Computed values

Task: estimate the HISS result for an O vacancy with added 2 H near the interface of amorphous SiO2 on amorphous InGaZnO4 (6.3 Å into the amorphous InGaZnO4 from interface 2) (remark: one site in one model; shallow levels aren't counted; the passivant doesn't stay bonded at the defect; includes a wider rearrangement of the stack; its depth differs with its charge).
Answer: lowest-formation-energy charge state with the Fermi level at the valence band edge of amorphous InGaZnO₄ 4 e and thermodynamically stable charge state for EF at the a-InGaZnO₄ CBM 2 e